- YBiO2F2 (P-4m2), neutral Y vacancy, 24-atom cell: vdW-DF2 net spin moment of the cell 1 μB, largest spin moment on one atom 0.185 μB
- HfTaGaC (P-3m1): DFT (PBEsol) volume 14.9 Å³/atom